formula	symmetry	system	functional	remark	result
alpha-cristobalite O2Si	-	hydrogen at an interstitial site (H_{i})	derived from the study of a defect (r2SCAN, against HSE06's band edges), and from the study of self-trapping (r2SCAN, with the carrier's self-interaction removed)	-	ΔE for replacing h⁺ with H⁺ -1.01 eV
Al5BO9	Cmc21	(010) face	r2SCAN+rVV10	a learned potential puts a cut that couldn't be used 0.18 J/m² lower	E_vac − E_CBM (semilocal DFT) 3.28 eV; semilocal IP 8.76 eV
Ba2SnO4	P4/mmm	-	DFT-r2SCAN	-	calculated bandgap energy 2.3 eV
Y2Te5O13	P-1	-	DFT-r2SCAN	-	magnetization M 0.0 μB/atom